formula & case & theory & remark & preferred charge state for a Fermi level at the Si valence-band edge [e] & q(E_F = E_C), Si [e] \\
\hline
a Si vacancy near the interface of SiO2 on Si(001) under 1.5% biaxial compression & 2.1 Å into the Si from interface 1, at a site bonded to 4 Si & TASK & one site in one model; shallow levels aren't counted & 1 & -2 \\
interstitial H near the interface of HfO2/SiO2 on Si(110) & 5.2 Å into the amorphous HfO2 from interface 3, the second interface of SiO2 with HfO2, bonded to 1 O at charge +1, bonded to 2 Hf at charge -1 & r²SCAN & one site in one model; shallow levels aren't counted; its depth differs with its charge & 1 & -1 \\
V_N near the Si₃N₄/Si(001) interface & interface 1, depth 2.1 Å into a-Si₃N₄, 3 silicon neighbors & HISS & one site in one model; shallow levels aren't counted & 1 & 0.00 \\